First-principles data

According to DD-r2SCANH, hexagonal CsRbNaAs (P6$_3$mc) (at 1 GPa) has a calculated band gap of 1.32 eV.

According to HSE12, cubic Sr$_2$CoVO$_6$ (Fm$\bar{3}$m) has a calculated band gap of 3.15 eV.